Calculations on a Ge-for-C substitution (site 3 of 3) in Ti8C4O3 (space group C2/m, no. 12) (1 in every 8 substituted) with GGA-PBEsol yield a substitutional energy of 4.0 eV. With AM05, we obtain for PbGeGa2F10 (space group C2) (remark: doubtful: it includes the strain energy of another functional's geometry) a mixing energy relative to PbGaF5 and GeGaF5 in the C2/c structure of 13.22 meV atom⁻¹. Calculations on CsRbMg4Hg4As6 (space group Fmmm) with HSE yield a density of 5.986 g/cm3, a nearest-neighbor distance averaged over all atoms of 2.832 Å, a lattice parameter along the a axis of 8.911 Å, a unit cell dimension b of 8.975 Å, a lattice constant c of 21.75 Å and an average nearest-neighbor distance around Cs (CN = 20) of 4.157 Å. With HSE, we obtain for a (11-20) slab of hafnium zirconium nitride HfZrN2 (space group P6_3/mmc, no. 194) (4.8 Å thick layer) (remark: doubtful: it includes the strain energy of another functional's geometry) a γ_surf of 2.7 J/m².